Calculated properties

- O vacancy near the interface between monoclinic ZrO2(001) and amorphous SiO2, ZrO2 on top, interface 2 + 3.5 Å into m-ZrO2, 3 zirconium neighbours: HISS (remark: one site in one model; the defect moves or rebonds away from this site; a nearby site is lower; a lower state of another sort isn't counted; the same calculation in HSE06 missed its lab check) height of the +2/+1 charge-state transition level above the valence band maximum of monoclinic ZrO2 4.70 eV